Calculated properties

Ni2GeO4 (nickel orthogermanate) (Fd-3m), +1% biaxial strain in the (001) plane by r2SCAN -> highest spin magnetic moment among all atomic sites 1.677 μ_B, strain energy Es 1.949 meV atom⁻¹, average in-plane stress (tensile positive) 3.104 GPa [observed: unstrained Ni2GeO4 (spinel, Fd-3m): ordered moment = 2.2 μB (for Ni, neutron diffraction)]
La2GaCoO6 (R-3), on the lattice of La2InGaO6 by r2SCAN -> highest spin magnetic moment among all atomic sites 3.044 μ_B
RbFeO6Cl (P312) by AM05 -> highest spin magnetic moment among all atomic sites 1.603 μ_B
MoAlO4 (Cmmm), on the lattice of MoInO4 by MGGAC -> highest spin magnetic moment among all atomic sites 0.955 μ_B
FeBr4 (Cmmm) by rev-vdW-DF2 -> highest spin magnetic moment among all atomic sites 1.907 μ_B
Sr2CoZnO2Se2 (P3m1) by PBEsol+SOC (remark: not the ground state) -> highest spin magnetic moment among all atomic sites 2.315 μ_B, largest absolute orbital contribution to an atom's magnetic moment 0.154 μ_B
NaOsF6 (R-3) by r2SCAN+SOC -> highest spin magnetic moment among all atomic sites 2.214 μ_B, largest absolute orbital contribution to an atom's magnetic moment 0.096 μ_B
Cd2HgMnS4 (R3m) by r2SCAN (remark: not the ground state) -> highest spin magnetic moment among all atomic sites 4.435 μ_B
Hf2TaVS4Se4 (C2/m) by HISS -> highest spin magnetic moment among all atomic sites 1.893 μ_B
FePtF6 (R-3) by HSE06 -> highest spin magnetic moment among all atomic sites 4.171 μ_B
Ba2SrNiO4 (C2/c) by SOGGA -> highest spin magnetic moment among all atomic sites 1.247 μ_B, alloy formation enthalpy from the R-3c parent compounds Ba3NiO4 and Sr3NiO4 13.99 meV atom⁻¹
ZnFeP2O7 (P1) by PBEsol+U -> highest spin magnetic moment among all atomic sites 3.765 μ_B